Computed values

crystal & space group & functional & surface energy σ [J/m2] \\
\hline
(11-21) Co1 Sn1 U1 surface & P-62m, no. 189 & r2SCAN & 1.16 \\